Calculated properties

- La₂PdGa₁₂ in P4/nbm: r2SCAN meta-GGA D_calc 6.91 g cm⁻³, energy above the convex hull of competing phases 7 meV per atom, cohesive energy 3.57 eV atom⁻¹, electronic DOS g(EF) 0.27 per eV per atom
- Ca₂Ge₇O₁₆ in P4̄b2: r2SCAN meta-GGA net spin moment 0.0 μB per atom
- MoIr₂(310) in Cmcm: r2SCAN meta-GGA workfunction 4.8 eV
- Lu₁₅Cu₁₆WO₄₈ in Cm: r2SCAN+U (remark: the magnetic order is undecided) largest site-resolved magnetic moment 0.50 μ_B, magnetization 0.04 T, min(E_non-FM) − EFM 0.0 meV per magnetic atom